{"formula": "CoPtSi2", "sg": "Pmn2_1, orthorhombic", "xc": "v2-sregTM", "density of states within about 0.2 eV of the Fermi level [states/eV per atom]": 0.184}
{"formula": "ZrAuZn4", "sg": "P6/mmm", "case": "+1.6% biaxial strain in the (11-20) plane", "xc": "r²SCAN", "volume [Å³ per atom]": 16}